Simulation summary

## Zr2Cu/Si(100) interface
r²SCAN with HSE06 band edges results
remark: this method failed its lab check
electron injection barrier: 0.31 eV
hole injection barrier: 0.81 eV

## V on c-BN(110)
r²SCAN with HSE06 band edges results
remark: this method failed its lab check
electron injection barrier: 2.99 eV
hole injection barrier: 2.79 eV